First-principles data

monoclinic hafnium oxide (space group P2_1/c, #14), C interstitial, net spin 0 μB at charge +4 and 1 μB at charge +3, in a metastable form at charge +3 / HISS (remark: one charge is never the lowest (negative U); the host also self-traps holes; such values missed their lab check) / vertical luminescence energy for valence-band hole capture, initial defect charge +3: 3.85 eV / vertical valence-band-to-defect transition energy, initial charge +4: 6.30 eV